Task: estimate the BEEF-vdW result for BaMg2Ag4Zn in R-3m.
Answer: near-Fermi-level density of states (DOS, window half-width ≈ 0.2 eV) 0.444 states/eV per atom

Q: What does r²SCAN give for V11Fe in Immm?
A: The volume is 12.9 Å³ per atom.

Task: estimate the GGA-PBEsol result for a (0 1 0)-oriented surface of ScBi$_{2}$AlO$_{6}$ in P2$_{1}$/c (8.4 Å thin film).
Answer: EA 3.32 eV

Q: What does SCAN+rVV10 give for a (1 1 0)-oriented surface of Ti$_{2}$CO in I4$_{1}$/amd (6.0 Å thin film)?
A: The near-Fermi-level density of states (DOS, window half-width ≈ 0.2 eV) is 0.551 states/eV per atom.

Task: estimate the r²SCAN result for the neutral V$_{Al}$ defect in Mg$_{3}$CuAl$_{3}$Ge$_{2}$ in P31m (27 atoms per supercell).
Answer: near-Fermi-level density of states (DOS, window half-width ≈ 0.4 eV) 0.246 states/eV per atom

Task: estimate the r2SCAN+SOC result for Zr$_{3}$Ta$_{2}$AlC$_{2}$ in P3m1.
Answer: near-Fermi-level density of states (DOS, window half-width ≈ 0.4 eV) 0.583 states/eV per atom

Task: estimate the GGA-PBEsol result for a (1 1 0)-oriented surface of Co$_{4}$Pt$_{5}$Zn in P4/mmm (3.8 Å thin film).
Answer: net magnetic moment μ 1.02 μB per atom

Task: estimate the GGA-PBEsol result for In6Ga2Bi in C2/m (remark: doubtful).
Answer: near-Fermi-level density of states (DOS, window half-width ≈ 0.2 eV) 0.433 states/eV per atom

Task: estimate the GGA-PBEsol result for a (0 1 0)-oriented surface of SrTiO$_{3}$ in P2$_{1}$/m (5.8 Å thin film).
Answer: surface energy per unit area 0.84 J/m2

Task: estimate the r2SCAN+SOC result for a (1 0 0)-oriented surface of SrAuP in Immm (6.4 Å thin film).
Answer: electron work function 3.58 eV

Task: estimate the PBEsol+SOC result for the (110) surface of Mn2CoSb in F-43m (4.2 Å film).
Answer: near-Fermi-level density of states (DOS, window half-width ≈ 0.2 eV) 0.892 states/eV per atom, largest local magnetic moment (spin contribution) 3.662 μ_B and highest atom-resolved orbital moment m$_{L}$ in absolute value 0.059 μ_B

Task: estimate the LAK result for Ni substituting for Pd in Rh2PdAl3 in P4/mmm (1 in 4).
Answer: near-Fermi-level density of states (DOS, window half-width ≈ 0.4 eV) 0.349 states/eV per atom

Task: estimate the r2SCAN+D3(BJ)-ATM result for Al substituting for Zn (next to 1 Se and 3 Te) in HgZn3SeTe3 in Amm2 (1 in 12).
Answer: calculated largest eigenvalue gap in the neighborhood of the Fermi level 0.507 eV and calculated gap between the highest occupied and lowest unoccupied levels 0.000 eV

Q: What does GGA-PBEsol give for fergusonite TbNbO$_{4}$?
A: The largest local magnetic moment (spin contribution) is 5.853 μ_B.

Task: estimate the SCAN result for a 2D form of InTe.
Answer: VBM depth below vacuum 5.57 eV

Task: estimate the r2SCAN+rVV10 result for Ca2NiZn7 in C222 (remark: doubtful).
Answer: near-Fermi-level density of states (DOS, window half-width ≈ 0.4 eV) 0.422 states/eV per atom